AlInN$_2$ in P3m1
functional: r²SCAN
harmonic average of the effective mass of holes over crystal directions: 0.493 m_e
arithmetic mean of the Voigt and Reuss shear moduli: 81.89 GPa
Hill Young's modulus E$_H$: 211.5 GPa
second-order elastic constant C$_{11}$: 278.2 GPa
second-order elastic constant C$_{12}$: 111.5 GPa

MoW$_2$S$_5$Se in Cm, -2% uniaxial strain along [010]
functional: GGA-PBE
harmonic average of the effective mass of holes over crystal directions: 0.706 m_e

Y2ScAlO6 in P4/mmm
functional: GGA-PBE
remark: doubtful
harmonic average of the effective mass of holes over crystal directions: 0.722 m_e

SnGeSi2O8 in C2, +3.6% biaxial strain in the (001) plane, other dimensions held
functional: GGA-PBEsol
harmonic average of the effective mass of holes over crystal directions: 3.572 m_e
strain energy E$_s$: 3.081 meV atom⁻¹
half-trace of the in-plane stress tensor (compression negative): 1.212 GPa

Ga$_2$PbO$_4$ in Cc
functional: GGA-PBE
remark: doubtful
harmonic average of the effective mass of holes over crystal directions: 2.646 m_e

Al$_2$GaYN$_4$ in C2/m
functional: GGA-PBEsol
harmonic average of the effective mass of holes over crystal directions: 0.445 m_e
arithmetic mean of the Voigt and Reuss shear moduli: 123.8 GPa
Hill Young's modulus E$_H$: 309.6 GPa
ν$_H$: 0.250
longitudinal wave speed c$_L$ in a polycrystal: 8.226 km/s

β-ZrNI, -1.5% biaxial strain in the (0001) plane
functional: r2SCAN+rVV10
harmonic average of the effective mass of holes over crystal directions: 0.568 m_e
strain energy E$_s$: 6.957 meV atom⁻¹
half-trace of the in-plane stress tensor (compression negative): -3.556 GPa

Ge$_3$Si$_3$N$_8$ in P-6, -2.25% biaxial strain in the (0001) plane
functional: GGA-PBEsol
harmonic average of the effective mass of holes over crystal directions: 1.318 m_e
half-trace of the in-plane stress tensor (compression negative): -10.50 GPa

In4Se3S in P3m1
functional: PBE+D2
harmonic average of the effective mass of holes over crystal directions: 0.140 m_e

AlGa$_2$InS$_6$ in Cm
functional: GGA-PBE
remark: doubtful
harmonic average of the effective mass of holes over crystal directions: 1.069 m_e

Al$_4$InN$_5$ in R-3m, -2.25% biaxial strain in the (0001) plane
functional: mBJ
harmonic average of the effective mass of holes over crystal directions: 0.711 m_e

Ga$_5$InP$_3$As$_3$ in P3m1, at 4.5 GPa
functional: DFT-LDA
harmonic average of the effective mass of holes over crystal directions: 0.122 m_e